Crystal; Space group; Case; Functional; Remark; Result
koutekite (Cu₅As₂); -; crystal structure from r2SCAN, cell edges c, a, b in order of increasing length; PBEsol + Boltzmann transport with a constant relaxation time; the same calculation in r2SCAN missed its lab check on Hall coefficients for a constant mean free path; "ordinary Hall effect (OHE) coefficient in a weak a-axis magnetic field at 295 K (negative for electrons) 1.25 ×10⁻¹⁰ m³/C; ordinary low-field Hall coefficient R_H for B ∥ b at 295 K (negative for electrons) 0.883 ×10⁻¹⁰ m³/C; R_H (ordinary, B → 0, B ∥ c, T = 295 K, negative if electron-like) 1.35 ×10⁻¹⁰ m³/C; ordinary Hall coefficient R_0 in the weak-field limit at 295 K, averaged over directions (negative for electron-like carriers) 1.16 ×10⁻¹⁰ m³/C"
Heusler ScPd2Sn; Fm-3m; r2SCAN structure; r2SCAN + Boltzmann transport with a constant relaxation time; this method missed its lab check on Hall coefficients for a constant mean free path; weak-field ordinary Hall coefficient at 295 K 3.63 ×10⁻¹⁰ m³/C
BaZn₅; Cmcm, No. 63; r2SCAN-relaxed structure, c < b < a; r2SCAN with spin–orbit coupling + Boltzmann transport with a constant mean free path; the same calculation in r2SCAN missed its lab check; "ordinary Hall effect (OHE) coefficient in a weak a-axis magnetic field at 295 K (negative for electrons) 7.77 ×10⁻¹⁰ m³/C; ordinary low-field Hall coefficient R_H for B ∥ b at 295 K (negative for electrons) 5.61 ×10⁻¹⁰ m³/C; R_H (ordinary, B → 0, B ∥ c, T = 295 K, negative if electron-like) -0.267 ×10⁻¹⁰ m³/C; ordinary Hall coefficient R_0 in the weak-field limit at 295 K, averaged over directions (negative for electron-like carriers) 4.37 ×10⁻¹⁰ m³/C"
TiOsP; P-62m; r2SCAN structure; PBEsol + Boltzmann transport with a constant relaxation time; "the same calculation in r2SCAN missed its lab check on Hall coefficients for a constant mean free path; a component's sign depends on the scattering that is assumed; so anisotropic that a polycrystal's value can lie far from the mean"; "ordinary Hall effect (OHE) coefficient in a weak a-axis magnetic field at 295 K (negative for electrons) -1.65 ×10⁻¹⁰ m³/C; R_H (ordinary, B → 0, B ∥ c, T = 295 K, negative if electron-like) 9.33 ×10⁻¹⁰ m³/C; ordinary Hall coefficient R_0 in the weak-field limit at 295 K, averaged over directions (negative for electron-like carriers) 2.01 ×10⁻¹⁰ m³/C"
BaOs₂P₂; I4/mmm, No. 139; r2SCAN-relaxed structure; LAK + Boltzmann transport with a constant relaxation time; "the same calculation in r2SCAN missed its lab check on Hall coefficients for a constant mean free path; so anisotropic that a polycrystal's value can lie far from the mean"; "ordinary Hall effect (OHE) coefficient in a weak a-axis magnetic field at 295 K (negative for electrons) 1.60 ×10⁻¹⁰ m³/C; R_H (ordinary, B → 0, B ∥ c, T = 295 K, negative if electron-like) -4.90 ×10⁻¹⁰ m³/C; ordinary Hall coefficient R_0 in the weak-field limit at 295 K, averaged over directions (negative for electron-like carriers) -0.566 ×10⁻¹⁰ m³/C"
WPt₂; Immm, No. 71; relaxed using the r2SCAN functional, a the shortest axis and c the longest; PBEsol + Boltzmann transport with a constant mean free path; "the same calculation in r2SCAN missed its lab check; so anisotropic that a polycrystal's value can lie far from the mean"; "ordinary Hall effect (OHE) coefficient in a weak a-axis magnetic field at 295 K (negative for electrons) 2.48 ×10⁻¹⁰ m³/C; ordinary low-field Hall coefficient R_H for B ∥ b at 295 K (negative for electrons) 0.356 ×10⁻¹⁰ m³/C; R_H (ordinary, B → 0, B ∥ c, T = 295 K, negative if electron-like) 1.73 ×10⁻¹⁰ m³/C; ordinary Hall coefficient R_0 in the weak-field limit at 295 K, averaged over directions (negative for electron-like carriers) 1.52 ×10⁻¹⁰ m³/C"
tungsten diphosphide; C2/m, No. 12; r2SCAN-relaxed structure, b < c < a; LAK + Boltzmann transport with a constant relaxation time; "the same calculation in r2SCAN missed its lab check on Hall coefficients for a constant mean free path; a component's sign depends on the scattering that is assumed; so anisotropic that a polycrystal's value can lie far from the mean"; ordinary Hall coefficient R_0 in the weak-field limit at 295 K, averaged over directions (negative for electron-like carriers) -6.30 ×10⁻¹⁰ m³/C
NiCuSb₂; P-3m1, No. 164; r2SCAN-relaxed structure; r2SCAN + Boltzmann transport with a constant mean free path; "this method missed its lab check; the mean Hall coefficient's sign depends on the scattering that is assumed"; "ordinary Hall effect (OHE) coefficient in a weak a-axis magnetic field at 295 K (negative for electrons) 1.11 ×10⁻¹⁰ m³/C; R_H (ordinary, B → 0, B ∥ c, T = 295 K, negative if electron-like) 1.35 ×10⁻¹⁰ m³/C; ordinary Hall coefficient R_0 in the weak-field limit at 295 K, averaged over directions (negative for electron-like carriers) 1.19 ×10⁻¹⁰ m³/C"
LiSnS₂; R-3m, No. 166; r2SCAN-relaxed structure; r2SCAN with spin–orbit coupling + Boltzmann transport with a constant mean free path; "the same calculation in r2SCAN missed its lab check; the lattice has imaginary phonons at 295 K in one or more functionals; the mean Hall coefficient's sign depends on the scattering that is assumed"; "ordinary Hall effect (OHE) coefficient in a weak a-axis magnetic field at 295 K (negative for electrons) 1.59 ×10⁻¹⁰ m³/C; R_H (ordinary, B → 0, B ∥ c, T = 295 K, negative if electron-like) -3.11 ×10⁻¹⁰ m³/C; ordinary Hall coefficient R_0 in the weak-field limit at 295 K, averaged over directions (negative for electron-like carriers) 0.021 ×10⁻¹⁰ m³/C"
LaIr₃Ge₂; P6/mmm, No. 191; r2SCAN-relaxed structure; r2SCAN with spin–orbit coupling + Boltzmann transport with a constant relaxation time; "the same calculation in r2SCAN missed its lab check on Hall coefficients for a constant mean free path; so anisotropic that a polycrystal's value can lie far from the mean"; "ordinary Hall effect (OHE) coefficient in a weak a-axis magnetic field at 295 K (negative for electrons) 2.41 ×10⁻¹⁰ m³/C; R_H (ordinary, B → 0, B ∥ c, T = 295 K, negative if electron-like) -13.1 ×10⁻¹⁰ m³/C; ordinary Hall coefficient R_0 in the weak-field limit at 295 K, averaged over directions (negative for electron-like carriers) -2.78 ×10⁻¹⁰ m³/C"
YAuSn; P6₃mc, No. 186; r2SCAN-relaxed structure; PBEsol + Boltzmann transport with a constant mean free path; "the same calculation in r2SCAN missed its lab check; the mean Hall coefficient's sign depends on the scattering that is assumed"; "ordinary Hall effect (OHE) coefficient in a weak a-axis magnetic field at 295 K (negative for electrons) -47.4 ×10⁻¹⁰ m³/C; R_H (ordinary, B → 0, B ∥ c, T = 295 K, negative if electron-like) 22.5 ×10⁻¹⁰ m³/C; ordinary Hall coefficient R_0 in the weak-field limit at 295 K, averaged over directions (negative for electron-like carriers) -24.1 ×10⁻¹⁰ m³/C"
L12 Pt₃Al; -; r2SCAN-relaxed structure; HSE06 + Boltzmann transport with a constant mean free path; "the same calculation in r2SCAN missed its lab check; the lattice has imaginary phonons at 295 K in one or more functionals"; weak-field ordinary Hall coefficient at 295 K 1.96 ×10⁻¹⁰ m³/C
Hf₃Cu₄Si₄; Immm, No. 71; relaxed using the r2SCAN functional, a the shortest axis and c the longest; PBEsol + Boltzmann transport with a constant mean free path; the same calculation in r2SCAN missed its lab check; "ordinary Hall effect (OHE) coefficient in a weak a-axis magnetic field at 295 K (negative for electrons) -1.14 ×10⁻¹⁰ m³/C; ordinary low-field Hall coefficient R_H for B ∥ b at 295 K (negative for electrons) 2.70 ×10⁻¹⁰ m³/C; R_H (ordinary, B → 0, B ∥ c, T = 295 K, negative if electron-like) 5.86 ×10⁻¹⁰ m³/C; ordinary Hall coefficient R_0 in the weak-field limit at 295 K, averaged over directions (negative for electron-like carriers) 2.47 ×10⁻¹⁰ m³/C"
SrAlSi; P-6m2, No. 187; r2SCAN-relaxed structure; r2SCAN with spin–orbit coupling + Boltzmann transport with a constant relaxation time; "the same calculation in r2SCAN missed its lab check on Hall coefficients for a constant mean free path; the mean Hall coefficient's sign depends on the scattering that is assumed"; "ordinary Hall effect (OHE) coefficient in a weak a-axis magnetic field at 295 K (negative for electrons) 1.47 ×10⁻¹⁰ m³/C; R_H (ordinary, B → 0, B ∥ c, T = 295 K, negative if electron-like) -0.363 ×10⁻¹⁰ m³/C; ordinary Hall coefficient R_0 in the weak-field limit at 295 K, averaged over directions (negative for electron-like carriers) 0.861 ×10⁻¹⁰ m³/C"
CaPtGa; Pnma, No. 62; relaxed using the r2SCAN functional, b the shortest axis and c the longest; r2SCAN with spin–orbit coupling + Boltzmann transport with a constant mean free path; "the same calculation in r2SCAN missed its lab check; the mean Hall coefficient's sign depends on the scattering that is assumed; so anisotropic that a polycrystal's value can lie far from the mean"; "ordinary Hall effect (OHE) coefficient in a weak a-axis magnetic field at 295 K (negative for electrons) -0.201 ×10⁻¹⁰ m³/C; ordinary low-field Hall coefficient R_H for B ∥ b at 295 K (negative for electrons) -3.55 ×10⁻¹⁰ m³/C; R_H (ordinary, B → 0, B ∥ c, T = 295 K, negative if electron-like) -0.398 ×10⁻¹⁰ m³/C; ordinary Hall coefficient R_0 in the weak-field limit at 295 K, averaged over directions (negative for electron-like carriers) -1.38 ×10⁻¹⁰ m³/C"
LaGa6; P4/nbm; r2SCAN structure; HSE06 + Boltzmann transport with a constant mean free path; "the same calculation in r2SCAN missed its lab check; so anisotropic that a polycrystal's value can lie far from the mean"; "ordinary Hall effect (OHE) coefficient in a weak a-axis magnetic field at 295 K (negative for electrons) -13.2 ×10⁻¹⁰ m³/C; R_H (ordinary, B → 0, B ∥ c, T = 295 K, negative if electron-like) -6.58 ×10⁻¹⁰ m³/C; ordinary Hall coefficient R_0 in the weak-field limit at 295 K, averaged over directions (negative for electron-like carriers) -11.0 ×10⁻¹⁰ m³/C"
Lu5Ni2In4; Pbam; r2SCAN structure, axes c < a < b; HSE06 + Boltzmann transport with a constant relaxation time; "the same calculation in r2SCAN missed its lab check on Hall coefficients for a constant mean free path; so anisotropic that a polycrystal's value can lie far from the mean"; "ordinary Hall effect (OHE) coefficient in a weak a-axis magnetic field at 295 K (negative for electrons) -1.22 ×10⁻¹⁰ m³/C; ordinary low-field Hall coefficient R_H for B ∥ b at 295 K (negative for electrons) 2.38 ×10⁻¹⁰ m³/C; R_H (ordinary, B → 0, B ∥ c, T = 295 K, negative if electron-like) -0.972 ×10⁻¹⁰ m³/C; ordinary Hall coefficient R_0 in the weak-field limit at 295 K, averaged over directions (negative for electron-like carriers) 0.065 ×10⁻¹⁰ m³/C"
Y₂RhSi₃; P6₃/mmc, No. 194; r2SCAN-relaxed structure; LAK + Boltzmann transport with a constant relaxation time; the same calculation in r2SCAN missed its lab check on Hall coefficients for a constant mean free path; "ordinary Hall effect (OHE) coefficient in a weak a-axis magnetic field at 295 K (negative for electrons) 3.60 ×10⁻¹⁰ m³/C; R_H (ordinary, B → 0, B ∥ c, T = 295 K, negative if electron-like) 28.9 ×10⁻¹⁰ m³/C; ordinary Hall coefficient R_0 in the weak-field limit at 295 K, averaged over directions (negative for electron-like carriers) 12.0 ×10⁻¹⁰ m³/C"
CsCl-type LuZn; -; r2SCAN-relaxed structure; r2SCAN + Boltzmann transport with a constant mean free path; "this method missed its lab check; the mean Hall coefficient's sign depends on the scattering that is assumed"; weak-field ordinary Hall coefficient at 295 K 1.17 ×10⁻¹⁰ m³/C
YPtP; P-6m2, No. 187; r2SCAN-relaxed structure; PBEsol + Boltzmann transport with a constant mean free path; "the same calculation in r2SCAN missed its lab check; a component's sign depends on the scattering that is assumed"; "ordinary Hall effect (OHE) coefficient in a weak a-axis magnetic field at 295 K (negative for electrons) -0.601 ×10⁻¹⁰ m³/C; R_H (ordinary, B → 0, B ∥ c, T = 295 K, negative if electron-like) 10.3 ×10⁻¹⁰ m³/C; ordinary Hall coefficient R_0 in the weak-field limit at 295 K, averaged over directions (negative for electron-like carriers) 3.04 ×10⁻¹⁰ m³/C"
CaAu2; Imma; r2SCAN structure, axes a < b < c; PBEsol + Boltzmann transport with a constant mean free path; the same calculation in r2SCAN missed its lab check; "ordinary Hall effect (OHE) coefficient in a weak a-axis magnetic field at 295 K (negative for electrons) -6.02 ×10⁻¹⁰ m³/C; ordinary low-field Hall coefficient R_H for B ∥ b at 295 K (negative for electrons) -2.39 ×10⁻¹⁰ m³/C; R_H (ordinary, B → 0, B ∥ c, T = 295 K, negative if electron-like) -3.34 ×10⁻¹⁰ m³/C; ordinary Hall coefficient R_0 in the weak-field limit at 295 K, averaged over directions (negative for electron-like carriers) -3.92 ×10⁻¹⁰ m³/C"
Mg; Im-3m; r2SCAN structure; r2SCAN + Boltzmann transport with a constant mean free path; "this method missed its lab check; the lattice has imaginary phonons at 295 K in one or more functionals; the bands' parts of the mean Hall coefficient nearly cancel, so unequal scattering could change even its sign"; weak-field ordinary Hall coefficient at 295 K -0.570 ×10⁻¹⁰ m³/C
Li₂AuSn₂; I4₁/amd, No. 141; r2SCAN-relaxed structure; LAK + Boltzmann transport with a constant mean free path; the same calculation in r2SCAN missed its lab check; "ordinary Hall effect (OHE) coefficient in a weak a-axis magnetic field at 295 K (negative for electrons) 7.48 ×10⁻¹⁰ m³/C; R_H (ordinary, B → 0, B ∥ c, T = 295 K, negative if electron-like) 3.37 ×10⁻¹⁰ m³/C; ordinary Hall coefficient R_0 in the weak-field limit at 295 K, averaged over directions (negative for electron-like carriers) 6.11 ×10⁻¹⁰ m³/C"
PtSbS; P2₁3, No. 198; r2SCAN-relaxed structure; HSE06 + Boltzmann transport with a constant relaxation time; "the same calculation in r2SCAN missed its lab check on Hall coefficients for a constant mean free path; the mean Hall coefficient's sign depends on the scattering that is assumed"; weak-field ordinary Hall coefficient at 295 K -10.2 ×10⁻¹⁰ m³/C
WNiP₂; P6₃/mmc, No. 194; r2SCAN-relaxed structure; r2SCAN with spin–orbit coupling + Boltzmann transport with a constant mean free path; the same calculation in r2SCAN missed its lab check; "ordinary Hall effect (OHE) coefficient in a weak a-axis magnetic field at 295 K (negative for electrons) 2.99 ×10⁻¹⁰ m³/C; R_H (ordinary, B → 0, B ∥ c, T = 295 K, negative if electron-like) -11.8 ×10⁻¹⁰ m³/C; ordinary Hall coefficient R_0 in the weak-field limit at 295 K, averaged over directions (negative for electron-like carriers) -1.94 ×10⁻¹⁰ m³/C"
δ-tungsten carbide; -; -; PBEsol + Boltzmann transport with electron-phonon scattering; the same calculation in r2SCAN missed its lab check on Hall coefficients for a constant mean free path; "ordinary Hall effect (OHE) coefficient in a weak a-axis magnetic field at 295 K (negative for electrons) 10.9 ×10⁻¹⁰ m³/C; R_H (ordinary, B → 0, B ∥ c, T = 295 K, negative if electron-like) 16.9 ×10⁻¹⁰ m³/C; ordinary Hall coefficient R_0 in the weak-field limit at 295 K, averaged over directions (negative for electron-like carriers) 12.9 ×10⁻¹⁰ m³/C; Hall mobility μ_H limited by electron-phonon scattering (T = 295 K, from orientationally averaged quantities) 120 cm²/Vs"
La₃HfSb₅; P6₃/mcm, No. 193; r2SCAN-relaxed structure; HSE06 + Boltzmann transport with a constant mean free path; "the same calculation in r2SCAN missed its lab check; without dispersion, so weakly bound layers or chains may lie too far apart; may not be converged; so anisotropic that a polycrystal's value can lie far from the mean"; "ordinary Hall effect (OHE) coefficient in a weak a-axis magnetic field at 295 K (negative for electrons) 13.7 ×10⁻¹⁰ m³/C; R_H (ordinary, B → 0, B ∥ c, T = 295 K, negative if electron-like) 8.99 ×10⁻¹⁰ m³/C; ordinary Hall coefficient R_0 in the weak-field limit at 295 K, averaged over directions (negative for electron-like carriers) 12.1 ×10⁻¹⁰ m³/C"
NiAs-type niobium monosulfide; -; r2SCAN-relaxed structure; HSE06 + Boltzmann transport with a constant mean free path; "the same calculation in r2SCAN missed its lab check; the lattice has imaginary phonons at 295 K in one or more functionals"; "ordinary Hall effect (OHE) coefficient in a weak a-axis magnetic field at 295 K (negative for electrons) -2.17 ×10⁻¹⁰ m³/C; R_H (ordinary, B → 0, B ∥ c, T = 295 K, negative if electron-like) -0.211 ×10⁻¹⁰ m³/C; ordinary Hall coefficient R_0 in the weak-field limit at 295 K, averaged over directions (negative for electron-like carriers) -1.52 ×10⁻¹⁰ m³/C"
KPb2; P63/mmc; r2SCAN structure; HSE06 + Boltzmann transport with a constant relaxation time; the same calculation in r2SCAN missed its lab check on Hall coefficients for a constant mean free path; "ordinary Hall effect (OHE) coefficient in a weak a-axis magnetic field at 295 K (negative for electrons) -3.82 ×10⁻¹⁰ m³/C; R_H (ordinary, B → 0, B ∥ c, T = 295 K, negative if electron-like) 1.02 ×10⁻¹⁰ m³/C; ordinary Hall coefficient R_0 in the weak-field limit at 295 K, averaged over directions (negative for electron-like carriers) -2.21 ×10⁻¹⁰ m³/C"
SrZn₁₁; I4₁/amd, No. 141; r2SCAN-relaxed structure; LAK + Boltzmann transport with a constant relaxation time; "the same calculation in r2SCAN missed its lab check on Hall coefficients for a constant mean free path; the mean Hall coefficient's sign depends on the scattering that is assumed"; "ordinary Hall effect (OHE) coefficient in a weak a-axis magnetic field at 295 K (negative for electrons) -2.16 ×10⁻¹⁰ m³/C; R_H (ordinary, B → 0, B ∥ c, T = 295 K, negative if electron-like) -0.681 ×10⁻¹⁰ m³/C; ordinary Hall coefficient R_0 in the weak-field limit at 295 K, averaged over directions (negative for electron-like carriers) -1.67 ×10⁻¹⁰ m³/C"
gamma-molybdenum monocarbide; -; -; PBEsol + Boltzmann transport with electron-phonon scattering; the same calculation in r2SCAN missed its lab check on Hall coefficients for a constant mean free path; "ordinary Hall effect (OHE) coefficient in a weak a-axis magnetic field at 295 K (negative for electrons) 5.01 ×10⁻¹⁰ m³/C; R_H (ordinary, B → 0, B ∥ c, T = 295 K, negative if electron-like) 7.79 ×10⁻¹⁰ m³/C; ordinary Hall coefficient R_0 in the weak-field limit at 295 K, averaged over directions (negative for electron-like carriers) 5.94 ×10⁻¹⁰ m³/C; Hall mobility μ_H limited by electron-phonon scattering (T = 295 K, from orientationally averaged quantities) 80 cm²/Vs"
LaPt₄In; F-43m, No. 216; r2SCAN-relaxed structure; HSE06 + Boltzmann transport with a constant relaxation time; "the same calculation in r2SCAN missed its lab check on Hall coefficients for a constant mean free path; the mean Hall coefficient's sign depends on the scattering that is assumed"; weak-field ordinary Hall coefficient at 295 K 2.08 ×10⁻¹⁰ m³/C